DFT results

Formula; Space group; Method; Electron density of states mass [m_e]; Effective density of conduction states at 300 K [per cm³]; Distance to the next conduction band [eV]; Hole mass [m_e]; Hole density of states mass [m_e]; Effective density of valence states at 300 K [per cm³]
SrAg2SeS; #108; r2SCAN+rVV10; 0.24; 2.9e+18; 0.79; 0.89; 5.3; 3.1e+20